{"formula": "rutile SnO2", "sg": "P4_2/mnm, #136", "case": "Pt replacing Sn (Pt_Sn), charge +1, spin 1/2, about D2h symmetry, nucleus: Sn with 6 O at 2.06 to 2.07 Å, 5.87 Å from the atom with the most spin, mean of 4 alike", "xc": "DD-PBE0 on HSE06 geometries", "remark": "the isotropic part lacks core polarization", "¹¹⁹Sn isotropic hyperfine parameter [MHz]": 2.31, "axial component b of the tin-119 hyperfine tensor (A∥ = A_iso + 2b) [MHz]": -0.06}